DFT results

r2SCAN meta-GGA run on DyRu2SiC (001) surface in Cmcm, #63, DySi termination above Ru finished: work function φ = 3.27 eV